Simulation summary

| formula | case | theory | remark | ¹⁷O QCC (C_Q) [MHz] |
|---|---|---|---|---|
| InGaZnO4 quenched into the amorphous state at 270 K ps⁻¹ | O atom (bonded to 1 In, 1 Ga and 1 Zn; 2.59 Å from the defect) at an O vacancy holding one H (charge -1; as H on metal; the missing O was bonded to 1 In, 1 Ga and 2 Zn; nearest metals Ga at 1.9 Å, Zn at 2.1 Å, In at 2.3 Å, Ga at 2.4 Å and Zn at 2.5 Å) | LAK on r2SCAN geometries | such values missed their lab check; a learned potential made the glass; metals trap two of the electrons, and in HSE06 such forms are almost never as stable as charge +1 | 4.54 |